First-principles data

crystal & space group & system & theory & remark & result \\
\hline
MnFeNi2 & I-4m2 & (100) surface, 5.3 Å film & DFT (PBE) & - & surface formation energy 2.08 J/m^2 \\
SnPbZrTiO6 & Pmm2 & - & LDA+U & doubtful: it relaxed to a cell whose proportions differ from the given one's by over 8% & hole effective mass (harmonic mean over directions) 0.462 m₀; excess enthalpy over a mechanical mixture of P4mm Pb2ZrTiO6 and P4mm Sn2ZrTiO6 0.838 meV atom⁻¹ \\